Q: What does DFT-r2SCAN give for C at an interstitial site in baddeleyite-type HfO2 (total spin moment of 0 μB in the +2 charge state and 1 μB in the +1 charge state) (remark: the host also self-traps holes; such values missed their lab check)?
A: The full width at half maximum of the emission band at 0 K for hole capture at charge +1 is 0.64 eV.